Computed values

rMS-RPBEl gives Sb2Al2N3P in P3m1 a calculated E_gap of 0.00 eV.